Simulation summary

tetragonal aluminum monoxycarbide(110) surface (I-42d), 9.4 Å film by LAK (remark: doubtful: it includes the strain energy of another functional's geometry) → surface energy 2.01 J/m²
hexagonal Ag3In3Zn(0001) surface (P63/mmc), 11.1 Å film by r2SCAN → surface energy 0.76 J/m²